Calculated properties

Calculations on AgBiSeTe [R3m] (+2.4% biaxial strain in the (11-20) plane) with PBE yield a calculated E_g of 0.36 eV.
With PBEsol, we obtain for tetragonal CdAl2O4 (cadmium aluminum oxide) [No. 82] (under 4 GPa) a unit-cell edge length a of 4.779 Å, a cell length c of 7.887 Å, a ρ of 4.247 g/cm^3, an average nearest-neighbor distance of 1.819 Å and an O-site bond length averaged over the 3 nearest neighbours of 1.902 Å.
With r²SCAN, we obtain for orthorhombic TaW intermetallic [No. 67] (biaxially strained by -0.5% in the (100) plane) a calculated E_g of 0.00 eV.
With PBE+U, we obtain for monoclinic AgCu2FeF7 (silver copper iron fluoride) [No. 15] a magnetization M of 0.00 μB/atom.